Calculated properties

rev-vdW-DF2 run on a bilayer of α-In2Se3-type Ga2Te3 (fourfold side up) on α-In2Se3-type Ga2Te3 (fourfold side down) in AbBcA AbCcA stacking, sites lettered from the bottom, anions in capitals (remark: not checked against measurements; rough, as the gap is nearly or fully closed; a layer's own planes slip at some shifts, so it may keep its form only by symmetry; a layer's own planes begin to slip between the stable stackings; sensitive to the choice of valence shells) finished: E_rel (reference: AbBcA BcAaB stacking) = 141.12 meV per unit cell